Calculated properties

r²SCAN predicts that Ga substituting for Si in Si4C3Ge (P-43m) (1 in 32) has a near-Fermi-level density of states (DOS, window half-width ≈ 0.4 eV) of 0.124 states/eV per atom.